First-principles data

Within r2SCAN+rVV10, C32H26F10N2O4 (P-1, triclinic) is found to have a carbon 2p occupation number per atom of 2.6, an occupied C 2p band centre relative to the VBM of -4.97 eV, a hydrogen 1s occupation number per atom of 0.6, an occupied H 1s band centre relative to the VBM of -5.16 eV, an oxygen 2p occupation number per atom of 4.7 and an occupied O 2p band centre relative to the VBM of -4.30 eV.
C15H9F3O2 (P2_1, monoclinic) was studied in r2SCAN+rVV10, where its carbon 2p occupation number per atom equals 2.7, its occupied C 2p band centre relative to the VBM equals -4.57 eV, its hydrogen 1s occupation number per atom equals 0.7, its occupied H 1s band centre relative to the VBM equals -5.35 eV, its oxygen 2p occupation number per atom equals 4.6 and its occupied O 2p band centre relative to the VBM equals -2.99 eV.
Within r2SCAN, Fe2PdSe4 (C2/m, monoclinic) is found to have an iron 3d occupation number per atom of 6.4, an E_F-referenced center of mass of the occupied Fe 3d partial DOS of -3.72 eV, a palladium 4d occupation number per atom of 9.0, an E_F-referenced center of mass of the occupied Pd 4d partial DOS of -3.28 eV, a selenium 4p occupation number per atom of 4.6 and an E_F-referenced center of mass of the occupied Se 4p partial DOS of -3.65 eV.
Within r2SCAN, CoLaNi4 (Cmmm, orthorhombic) is found to have a lanthanum 5d occupation number per atom of 2.5, an E_F-referenced center of mass of the occupied La 5d partial DOS of -2.95 eV, a lanthanum 4f occupation number per atom of 0.3, an E_F-referenced center of mass of the occupied La 4f partial DOS of -1.94 eV, a cobalt 3d occupation number per atom of 7.7 and an E_F-referenced center of mass of the occupied Co 3d partial DOS of -2.88 eV.
Within r2SCAN+rVV10, AsBa2InO (P2_1/m, monoclinic) is found to have a barium 5p occupation number per atom of 5.9, an occupied Ba 5p band centre relative to the VBM of -13.30 eV, an indium 5s occupation number per atom of 1.4, an occupied In 5s band centre relative to the VBM of -4.50 eV, an indium 5p occupation number per atom of 1.7 and an occupied In 5p band centre relative to the VBM of -2.11 eV.
Within r2SCAN+rVV10, BaBr5HgRb (C2/c, monoclinic) is found to have a rubidium 4p occupation number per atom of 6.0, an occupied Rb 4p band centre relative to the VBM of -9.06 eV, a barium 5p occupation number per atom of 6.0, an occupied Ba 5p band centre relative to the VBM of -11.02 eV, a mercury 5d occupation number per atom of 10 and an occupied Hg 5d band centre relative to the VBM of -5.30 eV.
Within r2SCAN+rVV10, C2H8Br3CuNO (P-1, triclinic) is found to have a nitrogen 2p occupation number per atom of 3.9, an occupied N 2p band centre relative to the VBM of -8.11 eV, a hydrogen 1s occupation number per atom of 0.6, an occupied H 1s band centre relative to the VBM of -6.47 eV, a copper 3d occupation number per atom of 9.5 and an occupied Cu 3d band centre relative to the VBM of -2.06 eV.
RbHg2InCl8 (P-1) was studied in r2SCAN+rVV10, where its rubidium 4p occupation number per atom equals 6.0, its occupied Rb 4p band centre relative to the VBM equals -8.57 eV, its mercury 5d occupation number per atom equals 9.9, its occupied Hg 5d band centre relative to the VBM equals -5.41 eV, its indium 5s occupation number per atom equals 0.8 and its occupied In 5s band centre relative to the VBM equals -6.16 eV.
Ag3Mg2Sc2 (R-3m, rhombohedral) was studied in r2SCAN, where its scandium 3d occupation number per atom equals 2.0, its E_F-referenced center of mass of the occupied Sc 3d partial DOS equals -1.73 eV, its silver 4d occupation number per atom equals 9.8 and its E_F-referenced center of mass of the occupied Ag 4d partial DOS equals -5.54 eV.
Pd7InS2 (I4/mmm) was studied in r2SCAN, where its palladium 4d occupation number per atom equals 9.3, its E_F-referenced center of mass of the occupied Pd 4d partial DOS equals -2.95 eV, its indium 5s occupation number per atom equals 1.1, its E_F-referenced center of mass of the occupied In 5s partial DOS equals -6.24 eV, its indium 5p occupation number per atom equals 1.9 and its E_F-referenced center of mass of the occupied In 5p partial DOS equals -3.85 eV.
BPrPt4 (P6/mmm, hexagonal) was studied in r2SCAN, where its praseodymium 5d occupation number per atom equals 2.0, its E_F-referenced center of mass of the occupied Pr 5d partial DOS equals -3.45 eV, its platinum 5d occupation number per atom equals 8.9, its E_F-referenced center of mass of the occupied Pt 5d partial DOS equals -3.65 eV, its boron 2p occupation number per atom equals 2.5 and its E_F-referenced center of mass of the occupied B 2p partial DOS equals -5.38 eV.
Y2HfO5 (Pnma) was studied in r2SCAN, where its yttrium 4d occupation number per atom equals 1.1, its occupied Y 4d band centre relative to the VBM equals -2.11 eV, its hafnium 5d occupation number per atom equals 1.8, its occupied Hf 5d band centre relative to the VBM equals -2.91 eV, its oxygen 2p occupation number per atom equals 4.9 and its occupied O 2p band centre relative to the VBM equals -1.67 eV.